Calculations on F at the symmetric tilt GB in hcp Ru with boundary plane (112̄2) and tilt axis [11̄00] (substitutional (Ru replaced), solute loading 4.23 atoms per nm²) with LAK + Landauer transport (remark: the same calculation in r2SCAN missed its lab check on pure metals' clean boundaries; may not be converged) yield a specific resistance added to the clean boundary's of 0.303 fΩ m², a specific resistance of 0.697 fΩ m², a mean electron reflection probability of 54.0 % and a Landauer conductance per area of 0.7745 ×10¹⁵ S/m².